{"compound": "[Ta(C4H5NO4)(OH)3]⁰(aq)", "system": "distorted octahedral, singlet, ligand bound by 1 amine N and 2 carboxyl O; ligand, in any protonation state: L-aspartate", "method": "B3LYP-D4/C-PCM with no outer waters", "smallest bond length r(Ta–O) to a ligand carboxyl group [Å]": 2.054, "longest bonded Ta–O(carboxy) distance [Å]": 2.097, "Ta-N(amino) bond length [Å]": 2.300, "shortest Ta–O(hydroxo) bond distance [Å]": 1.899, "length of the longest tantalum–hydroxide bond [Å]": 1.918}